First-principles data

When N on O's site next to a vacancy of In in bixbyite In2O3 (Ia-3) (charge +1, spin 1/2, on the In site with 6 O at a mean 2.19 Å, about C1 symmetry, nucleus: In with 5 O at 2.09 to 2.24 Å, 3.45 Å from the atom with the most spin) is calculated with DD-PBE0 on HSE06 geometries (remark: this charge is never the stable one), the quadrupole coupling eQVzz/h of ¹¹⁵In is -151 MHz and the net spin on the atom (in its Voronoi cell) is 0.001 electrons.